DFT results

With optB88-vdW//rev-vdW-DF2, we obtain for *CH<sub>3</sub>OH → *CH<sub>2</sub>OH + *H on Rh(211) predosed with chlorine to 5.6 atoms nm⁻² (1.07 nm² cell) (remark: not checked against measurements) a reaction energy with each species adsorbed separately of 0.29 eV.
Calculations on the reaction Al-O + NH3 → Al-NH2 + H-O of one molecule with one Al-O bond in amorphous Al<sub>3</sub>O<sub>3</sub>N network (at one 1.98 Å bond picked as typical, with the attacked Al bonded to 3 O and 2 N, and the leaving O to 3 Al at angles of 88° and 123° to the bond) with r2SCAN+rVV10 (remark: this method missed its lab check on reaction energies; a learned potential made the glass; other bonds change too; the search is unsure in glasses with a metal) yield a product-state energy with the free molecule plus empty glass as the zero of energy (negative = more stable) of 2.38 eV.
With r2SCAN+rVV10//rev-vdW-DF2, we obtain for the elementary step H<sub>2</sub>O* → OH* + H* on PF<sub>3</sub>-covered Ir(111) with 2.9 preadsorbed PF<sub>3</sub> per nm² (1.03 nm² cell) (remark: not checked against measurements) a reaction energy with each species adsorbed separately of 0.18 eV.
Calculations on the reaction Co(tmeda)(CH3)Cl* + H* → Co(tmeda)Cl* + CH4* on Al/Co-terminated CoAl(110) (tmeda: tetramethylethylenediamine) with r2SCAN+rVV10//rev-vdW-DF2 (remark: this method puts whole depositions too far uphill; the energy of spin polarization is rev-vdW-DF2's; the slab's lower magnetic state isn't used) yield a reaction energy with each species adsorbed separately of -0.07 eV.
With rev-vdW-DF2, we obtain for SiClF(a) → SiF(a) + Cl(a) on CoSi<sub>2</sub>(110)-Co/Si (remark: not checked against measurements) a reaction energy with each species adsorbed separately of -0.40 eV.
With rev-vdW-DF2, we obtain for the surface reaction Al(N(CH<sub>3</sub>)<sub>2</sub>)Cl<sub>2</sub>(ads) → Al(N(CH<sub>3</sub>)<sub>2</sub>)Cl(ads) + Cl(ads) on aluminum-terminated NiAl(100) (remark: this method puts whole depositions too far uphill) a reaction energy with each species adsorbed separately of -0.15 eV.
With HSE06-D3(BJ)//r2SCAN+rVV10 with a ωB97M-V cluster correction, we obtain for the etch step (*Ge)SiH3 + H(g) → *Ge• + SiH4(g) (H• breaking the last Si-Ge back bond, from the Si side) on Ge(111) whose top-layer Ge atoms each carry one H (1.25 nm² cell) (remark: not checked against measurements) a net reaction energy including product desorption, relative to the separated reactants of -1.15 eV, a reaction energy from the separated reactants to the adsorbed products, before desorption of -1.38 eV and an energy change on desorption of the gaseous product of 0.23 eV.
With RPBE//r2SCAN+rVV10, we obtain for the reaction Mg-O-H* + Zr(NMe2)4 → Mg-O-Zr(NMe2)3* + HNMe2 (next cycle's ligand exchange; following O-H* + MgCp2 → O-Mg(C5H5)* + CpH and then O-Mg(C5H5)* + H2O → O-Mg(OH)* + CpH; the grafted Mg is bonded to two O and one OH of the surface) on (101) surface of α-cristobalite SiO<sub>2</sub> with 4.9 Q³ silanols per nm² (1.63 nm² cell) (remark: not checked against measurements; the starting surface has a lower form) an energy of the separated products relative to the separated reactants of -1.11 eV, a reaction energy from isolated reactants to adsorbed products (before desorption) of -1.34 eV and an energy required to desorb the gaseous product of 0.23 eV.
Calculations on the etch step (*Si)GeCl3 + Cl(g) → *Si• + GeCl4(g) (Cl• breaking the last Ge-Si back bond, from the Ge side; once the site has reacted with 2 Cl2) on Si<sub>0.5</sub>Ge<sub>0.5</sub>(100)-(2×1) with its dimer atoms each bearing one Cl (at a site where one Ge atom starts bonded to Cl at 2.17, Cl at 2.17, Cl at 2.17, Si at 2.52 Å, 1.22 nm² cell) with r2SCAN+rVV10 (remark: not checked against measurements; includes the strain of a crowded layer; its electronic state is in doubt; one random arrangement of the alloy; without the halogen atom's spin-orbit coupling) yield a reaction energy from the separated reactants to the adsorbed products, before desorption of -3.66 eV.
Calculations on the reaction Zr(NMe2)4 → Zr(NMe2)3* + NMe2* (dissociative adsorption) on bare HfO<sub>2</sub>(-111) in the monoclinic phase (1.31 nm² cell) with r2SCAN+rVV10 (remark: not checked against measurements; other bonds change too) yield a ΔE<sub>rxn</sub> from the separated reactants to the product of -3.34 eV.
Calculations on the reaction AlH<sub>3</sub>I* + ZrI<sub>3</sub>* → ZrHI<sub>3</sub>* + AlH<sub>2</sub>I* on Al-terminated D023-ZrAl<sub>3</sub>(110) with r2SCAN+rVV10//rev-vdW-DF2 (remark: this method puts whole depositions too far uphill) yield a reaction energy with each species adsorbed separately of -0.74 eV.
Calculations on the splitting of surface-bound Si<sub>2</sub>H<sub>6</sub> into surface-bound SiH<sub>3</sub>SiH<sub>2</sub> and H on the Ni/Si-terminated (111) face of NiSi already carrying 6.9 adsorbed chlorine atoms per square nanometer (1.16 nm² cell) with rev-vdW-DF2 (remark: not checked against measurements; the layer rearranges into a higher form than its reference, and a lower one may exist) yield a reaction energy with each species adsorbed separately of -0.25 eV.
With rev-vdW-DF2 on r2SCAN+rVV10 geometries, we obtain for the reaction Si-O + H2S → Si-SH + H-O of one molecule with one Si-O bond in carbon-doped oxide (SiCOH) with one CH3 per Si (amorphous Si<sub>22</sub>C<sub>22</sub>O<sub>33</sub>H<sub>66</sub> model) (lowest found in a search over such bonds) (remark: the same calculation in r2SCAN+rVV10 missed its lab check on reaction energies; the glass is a bond-switching model) a product-state energy with the free molecule plus empty glass as the zero of energy (negative = more stable) of 0.03 eV.
Calculations on the reaction SiH2Cl2* → SiH2Cl* + Cl* on Si-terminated IrSi(011) (axes b < a < c) precovered with 7.6 Si per nm² (1.57 nm² cell) with RPBE//rev-vdW-DF2 (remark: not checked against measurements; the surface itself rearranges) yield a reaction energy with each species adsorbed separately of -0.94 eV.
With RPBE//rev-vdW-DF2, we obtain for the reaction AlH(CH<sub>3</sub>)<sub>2</sub>* → Al(CH<sub>3</sub>)<sub>2</sub>* + H* on Al-terminated RuAl(100) precovered with 3.1 (Cp) per nm² (1.61 nm² cell) (remark: this method puts whole depositions too far uphill; an adsorbed state may be short-lived) a reaction energy with each species adsorbed separately of -0.08 eV.
With r2SCAN+rVV10//rev-vdW-DF2, we obtain for the reaction Ru(cymene)(chd)* → Ru(cymene)* + chd* on Ru(10-11) (chd: 1,3-cyclohexadiene, cymene: p-cymene) (remark: this method puts whole depositions too far uphill) a reaction energy with each species adsorbed separately of -3.55 eV.
Calculations on the etch step (*N)2(*NH)SiF + HF(g) → (*N)(*NH)SiF2 + *NH (HF breaking the Si-N back bond (to *N)) on non-crystalline Si<sub>3</sub>N<sub>4</sub> with surface concentrations [NH<sub>2</sub>] = 4.3 nm⁻² and [NH] = 4.3 nm⁻² (at the Si that starts bonded to F at 1.61, N at 1.70, N at 1.78 and N at 1.82 Å, whose 1.78 Å bond breaks, 1.16 nm² cell) with HSE06-D3(BJ)//r2SCAN+rVV10 (remark: not checked against measurements; its edge-sharing tetrahedra may be unusually reactive; one patch of a glass that a learned potential made; one site of one small amorphous model; the surface is metastable, as it has a lower form) yield a reaction energy ΔE<sub>r</sub> (product relative to isolated reactants) of -1.32 eV.
With r2SCAN+rVV10, we obtain for the etch step *Pd + *Br → PdBr(g) (the Pd is an adatom, and takes Br from the terrace) on Pd(111) with 1.0×10¹⁴ Br/cm² on its terrace (1.05 nm² cell) (remark: not checked against measurements; r2SCAN+rVV10's magnetism here may be an artefact) a ΔE<sub>rxn</sub> before desorption of the products of 0.01 eV.
With r2SCAN+rVV10//rev-vdW-DF2, we obtain for Hf(NH)F<sub>2</sub>(a) → Hf(NH)F(a) + F(a) on HfN(100)-Hf/N (remark: this method puts whole depositions too far uphill) a reaction energy with each species adsorbed separately of -0.04 eV.
With RPBE//rev-vdW-DF2, we obtain for Cl abstraction by adsorbed Al(CH<sub>3</sub>CH(CH<sub>2</sub>)CH<sub>3</sub>)2 from CuCl* on Al/Cu-terminated η2-CuAl(001) (lattice axes ordered b < c < a), forming Al(CH<sub>3</sub>CH(CH<sub>2</sub>)CH<sub>3</sub>)2Cl* and Cu* (remark: this method puts whole depositions too far uphill) a reaction energy with each species adsorbed separately of 0.12 eV.
Calculations on the reaction Mo(C6H6)2* + O* → Mo(C6H6)* + cyclo[CH(O)CHCHCHCHCH]* on Mo(321) with rev-vdW-DF2 (remark: this method puts whole depositions too far uphill; an adsorbate's ring lies on the surface, and has nearly left its metal) yield a reaction energy with each species adsorbed separately of 0.85 eV.
With r2SCAN+rVV10//rev-vdW-DF2, we obtain for CH<sub>3</sub>C(CH<sub>3</sub>)NCCH<sub>3</sub>(ads) → CH<sub>3</sub>C(CH<sub>2</sub>)NCCH<sub>3</sub>(ads) + H(ads) on Al/Cu-terminated θ-CuAl<sub>2</sub>(101) (remark: not checked against measurements) a reaction energy with each species adsorbed separately of -0.23 eV.
With HSE06-D3(BJ)//r2SCAN+rVV10, we obtain for the etch step F(g) → F (on its neighbour Si), with none of the surface's bonds parted (the first reaction of F• near the C-Si back bond of (*Si)2(*SiF)CF; C in place of the reacting Si atom) on Si(100)-(2×1), with one F on each dimer atom (1.18 nm² cell) (remark: not checked against measurements; a structure isn't fully relaxed; its electronic state is in doubt) a ΔE from the separated reactants to the product of -3.19 eV.
With r2SCAN+rVV10//rev-vdW-DF2, we obtain for the dissociation step AlH<sub>2</sub>(N(CH<sub>3</sub>)<sub>3</sub>)(ad) → AlH<sub>2</sub>(ad) + N(CH<sub>3</sub>)<sub>3</sub>(ad) on the Al-terminated Ni<sub>2</sub>Al<sub>3</sub>(10-11) slab (remark: this method puts whole depositions too far uphill) a reaction energy with each species adsorbed separately of 0.02 eV.